When γ-InSe (R3m) with 3.12 at.% of the In sublattice occupied by Cd (5.3×10^20 cm^-3) (bulk layered crystal, periodic array of neutral dopants, site beside 3 Se and 1 In (in its layer's lower half, along z), at the undoped r2SCAN+rVV10 lattice, site symmetry 3m) is calculated with r2SCAN+rVV10 (remark: not checked against measurements; another form is close in energy, and other methods may prefer it), the ⟨dNN⟩ around Cd is 2.685 Å, the smallest first-neighbour distance around cadmium is 2.663 Å, the longest bond length around Cd is 2.753 Å, the distance of Cd from the ideal lattice position is 0.09 Å, the avg. NN bond length of the replaced host atom (undoped) is 2.680 Å and the mean stress-free linear lattice strain is -0.182 %.